Calculated properties

[GW (G0W0 from PBEsol)] triclinic Cs₂Bi₂O₅ in No. 1: theoretical minimum direct energy gap = 2.929 eV
[HSE06] trigonal SrSnV₂O₈ in No. 164, -1.5% biaxial strain in the (11-20) plane: theoretical minimum direct energy gap = 4.995 eV
[HISS] orthorhombic strontium zirconium trioxide in No. 62, -1% biaxial strain in the (001) plane: theoretical minimum direct energy gap = 6.208 eV
[DD-r2SCANH] orthorhombic KScHf₂O₆ in No. 44: theoretical minimum direct energy gap = 6.742 eV
[HSE06+D3(BJ)] monoclinic ZrTiS₆ in No. 6, +1.8% shear strain between [010] and [001]: theoretical minimum direct energy gap = 1.473 eV, energy relative to the unstrained structure = 0.550 meV/atom, shear component of the stress tensor = 0.519 GPa
[HSE06] tetragonal sodium zinc arsenate in No. 82, +2% uniaxial strain along [100], other dimensions held: theoretical minimum direct energy gap = 5.159 eV
[GW (G0W0 from r2SCAN)] Sr2Sc2O5 in C2/m: theoretical minimum direct energy gap = 5.402 eV
[LDA] CaTi2O4-type magnesium aluminium oxide, +1% uniaxial strain along [001]: theoretical minimum direct energy gap = 5.114 eV
[PBEsol+D3(BJ)] trigonal InGeSbS in No. 156, on the lattice of InGeAsS (remark: doubtful: the gap is so narrow that the bands may be crossed or inverted): theoretical minimum direct energy gap = 0.333 eV
[HSE06] orthorhombic diarsenic pentaselenide in No. 43: theoretical minimum direct energy gap = 2.765 eV
[DD-RSH-CAM] monoclinic Ga₂Al₃Sb₅ in No. 8: theoretical minimum direct energy gap = 1.537 eV
[N12-SX] tetragonal BeZn₃S₄ in No. 115: theoretical minimum direct energy gap = 4.082 eV